DFT results

1. AgHgS [C2/m]: r2SCAN+rVV10 shear modulus of elasticity 8 GPa, elastic modulus (E) 22 GPa